Computed values

Task: estimate the HSE06+D3(BJ) result for interstitial H near the interface of amorphous Al2O3 on SnO(001) (0.0 Å into the SnO from interface 1, bonded to 1 O at charge +1, bonded to 1 Sn at charge -1) (remark: one site in one model; one charge is only metastable; its depth differs with its charge; this method missed its lab check).
Answer: Fermi level position above the SnO VBM where the stable charge state changes between +1 and -1 1.25 eV, (+1/-1) charge transition level below the CBM of SnO -1.01 eV, ε(+1/-1) − E_VBM, a-Al₂O₃ 4.24 eV and E_CBM(a-Al₂O₃) − ε(+1/-1) 1.20 eV